DFT results

- amorphous In-Ga-Zn oxide (In:Ga:Zn = 10:1:1), O atom (bonded to 3 In; 3.19 Å from the defect) at an O vacancy (charge 0; the missing O was bonded to 2 In and 1 Zn; nearest metals In at 1.7 Å, In at 1.9 Å, Zn at 2.1 Å, In at 3.4 Å and In at 3.5 Å): LAK on r2SCAN geometries (remark: such values missed their lab check; a learned potential made the glass; it may ionize in a larger cell) C_Q (e²qQ/h) of ¹⁷O -3.49 MHz
- single N-for-O substitution in an amorphous oxide with cation composition In:Ga:Zn = 5:1:6, original O-site coordination: 1 Ga + 2 In at 1.84, 2.06 and 2.16 Å, respectively: HSE06 hybrid DFT (remark: a learned potential made the glass; not checked against measurements, and a related check on crystals missed; a single hole may be bound too weakly; one site in one model) transition level ε(+/0) measured down from the CBM 1.11 eV, transition level ε(0/−) measured down from the CBM 0.69 eV, transition level ε(+/0) measured from the VBM 1.11 eV, transition level ε(0/−) measured from the VBM 1.53 eV
- amorphous In-Ga-Zn-O (In:Ga:Zn = 1:2:1), O atom (bonded to 1 In, 1 Ga and 1 Zn; 1.69 Å from the defect) at interstitial H (charge -1; as a hydroxyl; nearest metals Zn at 2.3 Å, Zn at 2.4 Å, Ga at 2.5 Å, In at 2.7 Å and In at 3.0 Å): LAK on r2SCAN geometries (remark: such values missed their lab check; a learned potential made the glass; metals trap two of the electrons, and in HSE06 such forms are almost never as stable as charge +1) C_Q (e²qQ/h) of ¹⁷O 5.14 MHz
- monoclinic (P21/c) HfO2 with La on 6.25% of the cation sites, compensating vacancies on 1.56% of the O sites and uncompensated vacancies on 3.12% of the O sites, stress-free, one quasi-random Hf30La2O61 cell: DFT (PBEsol) (remark: not checked against measurements; the gap is narrow, which makes responses unsure) average clamped static dielectric constant 20.7, mean electronic dielectric constant 6.05, smallest principal value of εr^S (static) 16.3, intermediate principal value of the clamped static dielectric tensor 20.7, largest principal static εr at constant strain 25.0
- a-SiBCN (8 at.% H, Si28B24N54C8H10 supercell), reaction B-C + H2O → B-OH + H-C of one molecule with one B-C bond, at one 1.6 Å bond picked as typical, with the attacked B bonded to 2 N and 1 C, and the leaving C to 4 B at angles of 108°, 118° and 119° to the bond, before the molecule comes: r2SCAN+rVV10 (remark: the glass is a bond-switching model) Bader charge on B at the site of attack 2.16 e, Bader charge q(C) of the leaving atom -2.48 e
- amorphous InGaZnO4, Ga atom (bonded to 5 O and 1 H; to 5 O without the defect; 1.83 Å from the defect) at interstitial H (charge -1; as H on metal; nearest metals Zn at 1.6 Å, Ga at 1.8 Å, Ga at 2.7 Å, In at 3.1 Å and Ga at 3.3 Å): r2SCAN meta-GGA (remark: such values missed their lab check; a learned potential made the glass; usually not the lowest form at this charge) ⁷¹Ga C_Q -11.5 MHz, ηQ 0.21
- thermal atomic layer deposition of ruthenium from Ru(acac)2(CO)2 and (CH3)2NNH2 on the Ru(0001) surface, doses: 10 Pa for 2 s then 100 Pa for 10 s, with 5 s purges, acac: acetylacetonate: a mean-field microkinetic model on r2SCAN+rVV10//rev-vdW-DF2 (worse than guessing on published processes) (remark: this model missed its lab check; the model has no sink for the precursor's carbon, so any that stays limits growth; self-limited growth, with solid C favoured) net per-cycle Ru growth at 400 °C 0.22 atoms/nm²
- the aqueous equilibrium [In(C3H2O4)(H2O)4]⁺ + C3H2O4²⁻ ⇌ [In(C3H2O4)2(H2O)2]⁻ + 2 H2O, ligand, in any protonation state: malonate: LC-ωPBE-D3(BJ)/SMD//B3LYP-D4 with no outer waters (remark: the same calculation in ωB97M-V/SMD missed its lab check; the method's mean absolute error on like measurements is 8.8 log units; a structure keeps a stray imaginary mode) log K for binding at 25 °C 18.2
- Si0.5Ge0.5 (001) 2x1, clean, fully strained to Si, in-plane strain −2.0%, reaction SiH2Cl2(g) → SiHCl2* + H* (dissociative adsorption) at the two atoms of one dimer (bare Si and bare Si), cell cross-section 2.36 nm² parallel to the surface: transition-state theory on HSE06-D3(BJ)//r2SCAN+rVV10 (remark: r2SCAN+rVV10 missed its lab check on barriers; one random arrangement of the alloy) log10 of the surface reaction rate constant in s⁻¹, starting from the adsorbed state, at 800 °C 10.5, log10 of the surface reaction rate constant in s⁻¹, starting from the adsorbed state, at 1000 °C 10.7
- wurtzite AlN (P63mc), interstitial N next to interstitial N, charge +2, atom: N with 2 N at 1.28 to 1.37 Å and 1 Al at 1.87 Å, part of the defect: PBEsol ΔSCF on r2SCAN geometries (remark: such values missed their lab check) binding-energy shift of the N 1s photoemission peak from its position in the defect-free material 5.46 eV
- Rh(CH3C(O)CHC(CH2)O)(acac)2 adsorbed on Rh(111) precovered with 23.5 B per nm², 1.57 nm² cell, acac: acetylacetonate: rev-vdW-DF2 (remark: the surface itself rearranges; the layer rearranges into a higher form than its reference, and a lower one may exist; the layer has a lower arrangement that the search missed; the search may have missed a lower arrangement of the layer) net adsorbate charge (Bader partitioning of the electron density) -2.86 e, work function shift upon adsorption -1.47 eV, wavenumber of the stiffest harmonic adsorbate mode 3105 cm⁻¹
- monolayer puckered SnS (free-standing) containing C_S: dielectric-dependent range-separated hybrid r2SCAN (remark: an unsure charge correction; such values missed their lab check) transition level ε(2+/+) measured from the VBM 0.62 eV, transition level ε(2+/+) measured down from the CBM 2.47 eV, Fermi-level position of the +2/+1 charge-state transition, with the vacuum level as zero -5.06 eV, transition level ε(−/2−) measured from the VBM 1.95 eV, transition level ε(−/2−) measured down from the CBM 1.13 eV, Fermi-level position of the -1/-2 charge-state transition, with the vacuum level as zero -3.72 eV